{"compound": "TaGeAs", "space_group": "P3_212", "method": "PET-OMat-S (machine-learned potential)", "polycrystalline transverse sound velocity [km s⁻¹]": 2.477, "θ_D^el [K]": 321.9}
{"compound": "Co5Al4Si", "space_group": "P4/mmm", "method": "GGA-PBEsol", "polycrystalline transverse sound velocity [km s⁻¹]": 4.044, "θ_D^el [K]": 601.4}
{"compound": "Sc6Ir3Ni2Pd", "space_group": "Cmmm", "method": "PET-OMat-S (machine-learned potential)", "polycrystalline transverse sound velocity [km s⁻¹]": 2.476, "θ_D^el [K]": 322.2}
{"compound": "Rb2YScS4", "space_group": "P2/m", "method": "vdW-DF2", "polycrystalline transverse sound velocity [km s⁻¹]": 2.918, "θ_D^el [K]": 319.9}
{"compound": "ZrCo2Sb2", "space_group": "I4/mmm", "method": "GGA-PBEsol", "polycrystalline transverse sound velocity [km s⁻¹]": 1.823, "θ_D^el [K]": 236.8}
{"compound": "Ca3Al2GaSi2TaO14", "space_group": "C2", "method": "SevenNet-0 (machine-learned potential)", "polycrystalline transverse sound velocity [km s⁻¹]": 2.997, "θ_D^el [K]": 431.7}
{"compound": "Mn3Fe", "space_group": "Pm-3m", "method": "PET-OMAD-S (machine-learned potential)", "polycrystalline transverse sound velocity [km s⁻¹]": 3.723, "θ_D^el [K]": 571.0}
{"compound": "Ag2Al2Se2TeS", "space_group": "P1", "method": "MACE-MPA-0 (machine-learned potential)", "polycrystalline transverse sound velocity [km s⁻¹]": 1.831, "θ_D^el [K]": 206.8}
{"compound": "V2Pd5Pt", "space_group": "I4/mmm", "method": "GGA-PBEsol", "remark": "not the ground state", "polycrystalline transverse sound velocity [km s⁻¹]": 2.883, "θ_D^el [K]": 396.3}
{"compound": "ZrTiPbO2", "space_group": "Cmcm", "method": "MACE-MPA-0 (machine-learned potential)", "polycrystalline transverse sound velocity [km s⁻¹]": 1.345, "θ_D^el [K]": 182.6}
{"compound": "K4Ca2Cd2Bi3Sb", "space_group": "Fmm2", "method": "GGA-PBEsol", "polycrystalline transverse sound velocity [km s⁻¹]": 1.578, "θ_D^el [K]": 159.9}
{"compound": "HfNb2V3N6", "space_group": "P312", "method": "GGA-PBEsol", "polycrystalline transverse sound velocity [km s⁻¹]": 4.795, "θ_D^el [K]": 739.8}
{"compound": "Ta2Nb2Mo3Pt", "space_group": "Pmmm", "method": "MACE-MPA-0 (machine-learned potential)", "polycrystalline transverse sound velocity [km s⁻¹]": 2.555, "θ_D^el [K]": 333.2}
{"compound": "In2Ga3P3TeSe2", "space_group": "Pmm2", "method": "MACE-MPA-0 (machine-learned potential)", "polycrystalline transverse sound velocity [km s⁻¹]": 2.229, "θ_D^el [K]": 250.1}
{"compound": "CuHg2GaTeS3", "space_group": "Cm", "method": "PET-OMat-S (machine-learned potential)", "polycrystalline transverse sound velocity [km s⁻¹]": 1.833, "θ_D^el [K]": 209.1}
{"compound": "In2HfO5", "space_group": "Cmcm", "method": "GGA-PBEsol", "polycrystalline transverse sound velocity [km s⁻¹]": 2.683, "θ_D^el [K]": 370.5}